r²SCAN+rVV10 gives In2CrGeSe6 (C2/c) an enthalpy of formation of -0.52 eV/atom.

r²SCAN gives Sc5Mg2Pd2Ag (P4/mbm) an enthalpy of formation of -0.42 eV/atom.

r²SCAN+rVV10 gives monoclinic Ra2PaAs3 (#12) an enthalpy of formation of -1.24 eV/atom.

r²SCAN+rVV10 gives trigonal Ce2TeS2 (#164) an enthalpy of formation of -2.20 eV/atom.

r²SCAN predicts that trigonal BaCdIO6 (#149) has an enthalpy of formation of -1.19 eV/atom.

r²SCAN gives hexagonal YRh3Sn2 (#183) an enthalpy of formation of -0.72 eV/atom.

r²SCAN gives orthorhombic SrPd5As3 (#63) an enthalpy of formation of -0.64 eV/atom.

r²SCAN+rVV10 gives orthorhombic Cs2Mg3GeAs4 (#21) an enthalpy of formation of -0.70 eV/atom.

r²SCAN gives monoclinic Cu3(CO3)2(OH)2 (#14) an enthalpy of formation of -1.10 eV/atom. In the lab, it shows a formation enthalpy of -1632 kJ/mol (azurite, 298 K).

r²SCAN predicts that cubic BiTi4S8 (#216) has an enthalpy of formation of -1.29 eV/atom.

r²SCAN gives Sc4Pd5Au (C2/m) an enthalpy of formation of -0.86 eV/atom.

r²SCAN predicts that Ca3LaIn4 (R-3m) has an enthalpy of formation of -0.60 eV/atom.

r²SCAN predicts that orthorhombic La2PtCuGe4 (#38) has an enthalpy of formation of -0.84 eV/atom.

r²SCAN gives orthorhombic Ag2BAsS4 (#31) an enthalpy of formation of -0.19 eV/atom.

r²SCAN+rVV10 gives CdZnAsBr (R3m) an enthalpy of formation of -0.45 eV/atom.

r²SCAN+U predicts that Sr2NiCoO6 (I4/mmm) has an enthalpy of formation of -1.80 eV/atom.

r²SCAN gives monoclinic Y2In2Ga (#12) an enthalpy of formation of -0.62 eV/atom.

r²SCAN+U+rVV10 gives trigonal Rb3Mn2GeCl9 (#164) an enthalpy of formation of -1.77 eV/atom.

r²SCAN predicts that cubic Pd7In (#225) has an enthalpy of formation of -0.25 eV/atom.

r²SCAN gives SrCa2ZnO4 (Cmcm) an enthalpy of formation of -2.73 eV/atom.

r²SCAN+rVV10 predicts that monoclinic pentacene (C22H14) (#4) has an enthalpy of formation of 0.01 eV/atom.

r²SCAN predicts that Ca2Mg12Au7 (P-6) has an enthalpy of formation of -0.56 eV/atom.

r²SCAN+U gives triclinic MgV2O4 (#1) an enthalpy of formation of -2.69 eV/atom.

r²SCAN+U predicts that tetragonal Y3Cu2CmO8 (#99) has an enthalpy of formation of -2.97 eV/atom.